Simulation summary

When the reaction N-Ta(NH2)2(NMe2)2* + NH3 → N-Ta(NH2)3(NMe2)* + HNMe2 (co-reactant's ligand exchange; following N-H* + Ta(NMe2)5 → N-Ta(NMe2)4* + HNMe2 and then N-Ta(NMe2)4* + NH3 → N-Ta(NH2)(NMe2)3* + HNMe2 and then N-Ta(NH2)(NMe2)3* + NH3 → N-Ta(NH2)2(NMe2)2* + HNMe2; the grafted Ta is bonded to one NH of the surface) on β-Si$_3$N$_4$(0001) with respective NH$_2$ and NH surface densities of 6.0 and 6.0 nm⁻² (computational cell spanning 1.50 nm^2) is calculated with r2SCAN+rVV10, the new Ta-N bond length in the product is 2.01 angstrom.
We ran DFT (PBEsol) on BaTiO$_3$ perovskite with 1 W on Ti sites and 1 barium vacancy per 8 f.u. (lowest-energy config. found, stress = 0, SG R3m, pseudocubic a ≤ b ≤ c) (remark: not checked against measurements; includes local shifts around the defects) and found that its average a-axis polar displacement of titanium atoms is 0.099 angstrom, its mean Ti polar displacement along the b axis is 0.099 angstrom and its mean Ti polar displacement ⟨u$_c$⟩ is 0.099 angstrom.
When one H atom on free-standing graphene with a divacancy whose 4 rim atoms are replaced by N and O in turn is calculated with HSE06-D3(BJ) on r2SCAN+rVV10 geometries (remark: barely checked against measurements), the E$_{ads}$ at the preferred site (vs. isolated atom, > 0 if bound) is 3.17 eV, the E(adsorbed) − E(sheet) − ½E(H$_2$), deepest site is -0.91 eV and the deepest-site energy with respect to the adsorbed atom on the undefected layer is -2.39 eV.
When a tungsten dopant on a hafnium site complexed with a carbon dopant on an oxygen site (W$_\text{Hf}$–C$_\text{O}$) in ZrHfO$_4$ (No. 7) (polar orthorhombic phase, Hf and Zr in alternate (001) planes, charge -2, on the O site with 2 Hf at 2.13 to 2.25 Å and 2 Zr at 2.13 to 2.26 Å, atom: W with 1 C at 1.87 Å and 5 O at 2.10 to 2.21 Å, part of the defect) is calculated with PBEsol ΔSCF on r2SCAN geometries (remark: such values missed their lab check, which had only other elements), the W 4f core-level binding energy shift relative to substitutional W on the Hf site in charge state +2 is -4.10 eV.
We ran DFT (PBEsol) on a cluster of 6 W atoms on the bare RuAl(110) surface (most stable horizontal arrangement) and found that its min. d(W–W), intracluster is 2.41 angstrom, its shortest adsorbate–Ru(surface) distance is 2.37 angstrom, its Bader charge transfer from the cluster to the support (positive when the cluster loses electrons) is -0.41 e, its net Hirshfeld spin moment of the cluster is 0.0 Bohr magnetons and its binding energy of the cluster to the surface, relative to the free cluster in the same frozen geometry (positive if bound) is 23.17 eV.
When the aqueous cleavage of the Si-Sb bond of SiH2(OH)-SbH2 (a cluster model of antimony-doped silicon) by water (helped by NH3) (3 additional explicit H₂O, etchant at 1 mol L⁻¹, alternative pathway (direct, no adduct) rather than the lowest found) is calculated with LC-ωPBE-D3(BJ)/SMD//B3LYP-D4 (remark: this method missed its lab check), the Gibbs energy of activation at 25 °C taken as the largest increase from the reactants or any preceding minimum is 62.5 kJ/mol.
We ran optB88-vdW//rev-vdW-DF2 on SiH$_2$CH$_3$ on the Si-terminated (112) surface of tetragonal WSi$_2$ bearing 4.8 CH$_3$ species per nm² (periodic surface cell of 1.24 square nanometres) (remark: the same calculation in rev-vdW-DF2 missed its lab check on clean surfaces; the surface itself rearranges) and found that its formation energy taking CH$_4$(g), SiH$_4$(g) and H$_2$(g) as reference states is 0.04 eV.
When an O atom (bonded to C, and to Cu of the surface; accepting an H bond from O) of intact adsorbed acetylacetone (enol) on uncovered (100) face of copper (areal coverage of 0.99 per square nanometer) is calculated with PBEsol ΔSCF on r2SCAN+rVV10 geometries (remark: its lab check passed, but had no case like this), the O 1s binding energy (referenced to the Fermi level, calibrated to one measured line) is 530.90 eV.